{"compound": "Ti2AlN", "space_group": "P63/mmc", "system": "O substituting for N, 1 in 8", "method": "MACE-MPA-0 (machine-learned potential)", "substitution energy [eV]": -1.16}
{"compound": "trigonal In5GaN6", "space_group": "P31m, no. 157", "system": "Zn_In (site 2 of 2), 1 of 15 replaced", "method": "WC", "remark": "doubtful: it includes the strain energy of another functional's geometry", "substitution energy [eV]": 1.26}
{"compound": "LaCu2Si2", "space_group": "I4/mmm", "system": "As substituting for Si, 1 in 10", "method": "PBEsol", "substitution energy [eV]": -0.29}
{"compound": "trigonal strontium disilicide", "space_group": "P-3m1, no. 164", "system": "As_Si, 1 of 18 replaced", "method": "PBEsol", "substitution energy [eV]": 0.01}
{"compound": "orthorhombic ordered Sc0.75Al0.25N", "space_group": "Cmmm, no. 65", "system": "C_N (next to 1 Al and 5 Sc), 1 of 16 replaced", "method": "SevenNet-l3i5 (machine-learned potential)", "substitution energy [eV]": 3.20}
{"compound": "tetragonal tantalum phosphide", "space_group": "I4_1md, no. 109", "system": "vanadium on the Ta site, 1 of 18 replaced", "method": "LDA", "remark": "doubtful: it includes the strain energy of another functional's geometry", "substitution energy [eV]": 0.51}
{"compound": "silicon-XII", "system": "C_Si (site 2 of 2), 1 of 32 replaced", "method": "MACE-MPA-0 (machine-learned potential)", "remark": "doubtful", "substitution energy [eV]": 2.57}
{"compound": "TaWMo2", "space_group": "Fm-3m", "system": "Fe substituting for Mo, 1 in 16", "method": "PBEsol", "substitution energy [eV]": 0.51}
{"compound": "orthorhombic NbMoN2", "space_group": "Pmm2, no. 25", "system": "W_Nb, 1 of 8 replaced", "method": "PBE", "substitution energy [eV]": 2.04}
{"compound": "WMoSe2Te2", "space_group": "P3m1", "system": "Cl substituting for Se (next to 3 Mo), 1 in 8", "method": "LDA", "remark": "doubtful: it includes the strain energy of another functional's geometry", "substitution energy [eV]": 0.38}
{"compound": "4H-silicon carbide", "system": "Sb_Si (site 1 of 2), 1 of 16 replaced", "method": "LDA", "remark": "doubtful: it includes the strain energy of another functional's geometry", "substitution energy [eV]": 5.16}
{"compound": "In2GaN2As", "space_group": "C2", "system": "O substituting for N (next to 2 Ga and 2 In), 1 in 10", "method": "r2SCAN", "remark": "doubtful: it includes the strain energy of another functional's geometry", "substitution energy [eV]": -2.77}